AuAl₂ in Fm3̄m, interstitial B (Bᵢ), a further low-energy site, B surrounded by 1 Au and 4 Al, offset 1.40 Å from the closest undisplaced Au position / RPBE on rescaled r2SCAN geometries (remark: not checked against measurements; the lowest interstitial has a host atom off its site, which may take a high barrier to reach) / relative energy (above r2SCAN's most stable site, which has B next to 8 Al, host Au displaced off the lattice sites; without zero-point energy): 0.08 eV
TiSi₂ in Cmcm, interstitial P (Pᵢ), another low-energy site, P kicks out an Si and takes its site, P next to 3 Si and 4 Ti, host Si displaced off lattice sites, 0.38 Å from the nearest ideal Si site / PBEsol on rescaled r2SCAN geometries (remark: not checked against measurements; the lowest interstitial has a host atom off its site, which may take a high barrier to reach) / relative energy (above r2SCAN's most stable site, which has P next to 2 Si and 6 Ti, host Si displaced off the lattice sites; without zero-point energy): 0.06 eV
V₂N in P3̄1m, interstitial C (Cᵢ), a further low-energy position, kick-out configuration with C in place of N and host N off its regular sites, C neighboring 6 V and lying 0.02 Å off the closest ideal N site / RPBE on rescaled r2SCAN geometries (remark: not checked against measurements; the lowest interstitial has a host atom off its site, which may take a high barrier to reach) / relative energy (above r2SCAN's most stable site, which has C next to 6 V and 1 N, host N displaced off the lattice sites; without zero-point energy): 0.17 eV
ZrB₂ in P6/mmm, interstitial O (Oᵢ), additional low-lying site, O in 1-fold B coordination, offset by 1.29 Å from the nearest unrelaxed B position / r2SCAN+rVV10 on rescaled r2SCAN geometries (remark: not checked against measurements) / relative energy (above r2SCAN's most stable site, which has O next to 2 B; without zero-point energy): 0.11 eV
TiB2 in P6/mmm, interstitial N, another low site, N next to 2 B and 3 Ti, 1.61 Å from the nearest ideal B site / r2SCAN (remark: not checked against measurements) / relative energy (above r2SCAN's most stable site, which has N next to 2 B, host B displaced off the lattice sites; without zero-point energy): 0.10 eV
Mo2C in Pbcn, interstitial S, another low site, S takes a site of C and pushes that atom out, S next to 6 Mo, host C displaced off the lattice sites, 0.06 Å from the nearest ideal C site / RPBE on rescaled r2SCAN geometries (remark: not checked against measurements; the lowest interstitial has a host atom off its site, which may take a high barrier to reach) / relative energy (above r2SCAN's most stable site, which has S next to 6 Mo, host C displaced off the lattice sites; without zero-point energy): 0.04 eV